Computed values

compound  space group  functional  magnetization M [μ_B/atom]
Rb3Ce2HgS6 (rubidium cerium mercury sulfide)  C2/m, #12  r2SCAN+rVV10  0.00
intermetallic Sr8NiAg2  C2/m, #12  r2SCAN+rVV10  0.01
VPd4Cu  Pmmm  r²SCAN  0.00
Ce3MnAlS7  P63  r²SCAN  0.00